DFT results

| Compound | Case | Functional | Remark | Quadrupole coupling C_Q of ⁷¹Ga [MHz] | Field-gradient asymmetry η |
|---|---|---|---|---|---|
| InGaZnO4 with an amorphous structure | Ga atom (bonded to 4 O; 3.91 Å from the defect) (the lower in coupling of 2 such) at an O vacancy (charge 0; the missing O was bonded to 2 Ga and 1 Zn; nearest metals Ga at 1.6 Å, Ga at 1.6 Å, Zn at 2.0 Å, Zn at 3.8 Å and In at 3.8 Å) | r2SCAN meta-GGA | such values missed their lab check; a learned potential made the glass | -8.5 | 0.53 |